Calculated properties

Crystal & Case & Method & Remark & TS Si···O distance, shorter reacting contact [Å] & Longer forming-or-breaking Si-O distance at the TS [Å] & Shortest of the 3 reacting Ru–O distances at the transition state [Å] & Maximum reacting Ru-O separation at the transition state among 3 [Å] \\
\hline
amorphous SiO2 with 4.1×10¹⁴ OH/cm² & reaction O-[C4H12NSi]* + Ru(acac)3 → O-Ru(acac)2* + [C4H12NSi]acac (Ru(acac)3 = tris(acetylacetonato)ruthenium) at a full inhibitor layer of bis(dimethylamino)dimethylsilane (bound by SiMe2(NMe2)2 + H* → SiC4H12N* + C2H7N; 2.1 per nm²), less one molecule per cell,, surface cell area 1.45 nm² & r2SCAN+rVV10 & one patch of a glass that a learned potential made; the reference layer relaxed to a lower form; the slab has a lower form & 1.84 & 1.89 & 2.01 & 2.94 \\